First-principles data

With r2SCAN, we obtain for InCu5 [Pm] a cell parameter a of 2.779 Å, a b lattice parameter of 4.224 Å, a c lattice constant of 6.901 Å, a density ρ of 9.049 g cm⁻³, a mean distance to the closest neighbouring atom of 2.521 Å and an average bond length from In to its 12 closest atoms of 2.720 Å. With r2SCAN, we obtain for the Ca_La defect in LaY2AlO6 [Pmn21] (1 out of 4) a net spin magnetic moment per cell of 1 μB and a maximum local spin moment of 0.331 μB. Calculations on the (11-20) surface of Y3ScC2Se2 [P3m1] (9.1 Å film) with PBEsol yield a computed band gap of 0.15 eV. With r2SCAN+D3(BJ), we obtain for a nanosheet of ZrSn2Se6 [R-3] (2 layers thick) a computed smallest valence-to-conduction band gap at the same k-point of 0.780 eV. Calculations on Nb14AlB13 [C2] with r2SCAN yield an electronic density of states near the Fermi level (within about 0.4 eV) of 0.238 states/eV per atom. With HSE06, we obtain for the (11-20) surface of PdCu [R-3m] (slab thickness = 9.4 Å) (remark: doubtful: it includes the strain energy of another functional's geometry) a surface formation energy of 1.51 J/m2. With SevenNet-0 (machine-learned potential), we obtain for the (110) surface of Zr3ZnO [Cmcm] (slab thickness = 12.9 Å) a surface formation energy of 1.02 J/m2. Calculations on the (11-20) surface of Co4PdNi [P3m1] (slab thickness = 7.6 Å) with HSE06 (remark: doubtful: the run may have ended in a false, metastable or unconverged electronic or spin state) yield a work function Φ of 4.43 eV. With r2SCAN+SOC, we obtain for Pb substituting for Ag in KAgSe [P4/nmm] (1 in 8) a substitution energy of 1.44 eV. Calculations on a neutral At-on-Sr antisite in Sr2PAt [R-3m] (28-atom cell) with PBEsol yield a net spin magnetic moment per cell of 0.999 μB and a maximum local spin moment of 0.183 μB. With r2SCAN, we obtain for the (110) surface of Au5In2 [C2/c] (slab thickness = 9.6 Å) an electronic density of states near the Fermi level (within about 0.2 eV) of 0.310 states/eV per atom. With r2SCAN+rVV10, we obtain for the V_Mo^{0} defect (site 2 of 4) in Mo7Ag [C2/m] (32-atom supercell, Ag-rich conditions) an E_f of 2.60 eV. Calculations on LaTiP2O8 [C2] with PBEsol yield a maximum local spin moment of 0.693 μB. With PBEsol, we obtain for the (11-20) surface of potassium hexafluoroplatinate(V) [R-3] (slab thickness = 11.2 Å) a surface formation energy of 0.09 J/m2. Calculations on the V_F^{0} defect in SrSnF6 [R-3] (32-atom supercell) with r2SCAN+rVV10 yield a net spin magnetic moment per cell of 1 μB. Calculations on the Ge_Al defect (site 2 of 2) in La12AgAl3 [P4/mmm] (1 out of 6) with r2SCAN yield a cell parameter a of 4.968 Å, a c lattice constant of 19.94 Å, an average distance from the impurity site to the 12 nearest atoms of 3.477 Å and a per-atom volume change ΔV/V_0 of -0.747 %. With r2SCAN, we obtain for MgYAuCu [F-43m] an average volume per atom of 19.4 Å³ per atom. Calculations on the Ga_In^{0} defect (site 2 of 2) in In3Ga3Al2P8 [P-4] (32-atom supercell) with DD-RSH-CAM yield a computed max. energy gap near E_F of 2.378 eV and a computed occupied-unoccupied gap of 2.378 eV. Calculations on the (11-20) surface of BaCdOPo [P63mc] (slab thickness = 6.7 Å) with HSE06 yield a computed band gap of 2.40 eV. Calculations on Ti8In19Hg [Cmmm] with r2SCAN yield a cell parameter a of 14.17 Å, a b lattice parameter of 14.21 Å and a c lattice constant of 5.965 Å. With r2SCAN, we obtain for the (001) surface of NbRhPt3 [Cmcm] (slab thickness = 7.7 Å) a work function Φ of 4.98 eV. With PBEsol, we obtain for the Si_Ga^{0} defect in V5Ga2Si [Fmmm] (32-atom supercell, referenced to the pure elements) an E_f of -1.21 eV. Calculations on Al2MoO6 [P42/mnm] with r2SCAN yield an average volume per atom of 9.6 Å³ per atom. Calculations on Cu4Hg2Si2Te3S5 [Pm] with PET-MAD-S 1.6+D3(BJ) (machine-learned potential) yield an average volume per atom of 22.0 Å³ per atom.